{"compound": "Cu₂FeSiSe₄", "space_group": "Fmm2, #42", "system": "Al_Si, 1 out of 4", "method": "PET-OMat-S (machine-learned potential)", "substitution energy E_sub [eV]": -1.25}
{"compound": "SnWMoS₆", "space_group": "Cm, #8", "system": "2D form, 1L nanosheet", "method": "HSE06+D3", "nearest-neighbor distance averaged over all atoms [Å]": 2.419, "vertical height h between the lowest and highest atoms [Å]": 3.161, "lattice parameter along the a axis [Å]": 3.270, "b-axis lattice constant [Å]": 17.43}
{"compound": "(110)-oriented TaCo₂Al surface", "space_group": "Fm3̄m, #225", "system": "slab thickness = 6.2 Å", "method": "LDA", "remark": "doubtful: it includes the strain energy of another functional's geometry", "surface formation energy [J/m2]": 2.66}
{"compound": "cubic perovskite BaNbO3", "space_group": "Pm-3m", "system": "Mn substituting for Nb, 25% Mn", "method": "r2SCAN+rVV10", "N(E) within ~0.4 eV of E_F [states/eV per atom]": 0.203, "spin polarization near the Fermi level [%]": -47.64, "net spin magnetization integrated over the cell [Bohr magnetons]": 4, "largest local spin magnetic moment μ_spin [Bohr magnetons]": 4.277}
{"compound": "ordered CaMg₀.₅Zn₁.₅", "space_group": "P6₃/mmc, #194", "system": "neutral Vac_Ca, 36-atom supercell", "method": "LDA", "N(E) within ~0.4 eV of E_F [states/eV per atom]": 0.555}
{"compound": "Li2S", "space_group": "P63/mmc", "system": "(11-20) surface, 9.7 Å film", "method": "PET-OMat-S (machine-learned potential)", "surface formation energy [J/m2]": 0.45}
{"compound": "(100)-oriented CsCuS surface", "space_group": "Cmcm, #63", "system": "slab thickness = 10.5 Å", "method": "optPBE-vdW", "remark": "doubtful: it includes the strain energy of another functional's geometry", "surface formation energy [J/m2]": 0.34}
{"compound": "LiPd2", "space_group": "Fd-3m", "system": "neutral Pd vacancy, 24-atom cell, Li-rich", "method": "r2SCAN", "remark": "doubtful", "E_form [eV]": 1.11}